| Formula | Method | Remark | Log10 of the desorption rate constant in s⁻¹ (200 °C) | Log10 of the desorption rate constant in s⁻¹ (300 °C) | Log10 of the desorption rate constant in s⁻¹ (400 °C) |
|---|---|---|---|---|---|
| BF₃ on the (110) surface of molybdenum | detailed balance with unit sticking on rev-vdW-DF2 | this method missed its lab check on binding energies | 9.7 | 10.8 | 11.5 |